Computed values

Compound & Symmetry & Case & Functional & Remark & Result \\
\hline
ordered Ge$_{0.5}$Si$_{0.5}$(101) surface & Pnma, No. 62 & - & r2SCAN+rVV10 & - & specific surface energy 1.52 J/m^2 \\
Ga$_{3}$BSe$_{6}$(10$\bar{1}$0) surface & P31m, No. 157 & - & r2SCAN+rVV10 & - & specific surface energy 0.55 J/m^2 \\
Pt$_{3}$AgSn$_{6}$ & I4/mmm, No. 139 & H at an interstitial site & r2SCAN & - & single-atom hydrogen binding energy in the host -0.65 eV; lattice volume expansion due to a single hydrogen interstitial 9.1 Å^3; total magnetic moment of the cell with one extra H atom relative to the pristine cell 0.00 Bohr magnetons \\
GeSbSe & C2/m & - & HSE06 & - & calculated lowest direct bandgap 1.13 eV; calculated E$_{g}$^SOC 0.53 eV \\
Hf$_{2}$Os$_{4}$SnSi & P4/mmm, No. 123 & - & r2SCAN & - & signed distance to the hull of all other phases (positive above) 135 meV/atom \\
Ni3Sn2Sb & Cmcm & - & r2SCAN & - & calculated bandgap energy 0.00 eV \\
GeMoO$_{2}$(PO$_{4}$) & P2$_{1}$/c, No. 14 & - & r2SCAN+U+rVV10 & - & magnetic moment 0.00 μB/atom \\
Be$_{4}$As$_{2}$O(11$\bar{2}$0) surface & R$\bar{3}$, No. 148 & - & r2SCAN+rVV10 & - & specific surface energy 0.64 J/m^2 \\
Rb$_{2}$HgCd$_{2}$Te$_{4}$ & Ima2, No. 46 & - & r2SCAN+rVV10 & - & magnetic moment 0.00 μB/atom \\
Ti10Mo7Al47 & Pmmm & - & r2SCAN & - & calculated density 4.11 g/cm^3; signed distance to the hull of all other phases (positive above) 30 meV/atom; E$_{coh}$ 4.37 eV per atom; DOS at E$_{F}$ 0.39 per eV per atom \\
MgHgSi2P4 & I-4 & - & r2SCAN & - & enthalpy of formation -0.33 eV per atom \\
Mg$_{2}$Ti$_{6}$C$_{7}$ & Fm$\bar{3}$m, No. 225 & - & r2SCAN & the magnetic order is undecided & highest magnetic moment on any atom 0.27 Bohr magnetons; μ_0M_s 0.13 T; magnitude of the spin polarisation P at the Fermi energy 1 %; energy by which FM order is favored over the best competing order 3 meV per magnetic atom \\